| formula | system | method | remark | result |
|---|---|---|---|---|
| amorphous form of InGaZnO4 | O atom (bonded to 1 In and 3 Zn; to 1 In and 2 Zn without the defect; 2.89 Å from the defect) at interstitial H (charge -1; as a hydroxyl; nearest metals Zn at 2.2 Å, Zn at 2.4 Å, In at 2.8 Å, Ga at 2.9 Å and Zn at 3.1 Å) | r²SCAN | such values missed their lab check; a learned potential made the glass; metals trap two of the electrons, and in HSE06 such forms are almost never as stable as charge +1; includes a lasting rearrangement of the glass; the sign means little, as η is near 1 | ¹⁷O quadrupole coupling constant (C_Q) 2.34 MHz; quadrupole asymmetry parameter η 0.94 |
| a-SiO2 surface at a coverage of 4.1 F nm⁻² | etch step (*O)2SiF2 + CF3(g) → (*O)SiF2(CF3) + *O• (CF3• breaking the Si-O back bond, from the Si side), before its 1.61 Å bond breaks, one Si at the site has bonded neighbors F at 1.56, 1.58 Å and O at 1.60, 1.61 Å, simulation cell area 1.45 nm² | transition-state theory on HSE06-D3(BJ)//r²SCAN+rVV10 | this method missed its lab check on barriers; a lower path may exist; one patch of a glass that a learned potential made; one site of one small amorphous model; semilocal DFT tends to lower or remove radicals' barriers; the surface is metastable, as it has a lower form | log10(r/s⁻¹) for barrier crossing per vacant site from the gas at 1 Torr and 25 °C -45.0; log10(r/s⁻¹) for barrier crossing per vacant site from the gas at 1 Torr and 250 °C -24.9; log10(r/s⁻¹) for barrier crossing per vacant site from the gas at 1 Torr and 600 °C -14.1; log10 of the rate constant in s⁻¹ for reaction from the adsorbed state at 25 °C -35.2 |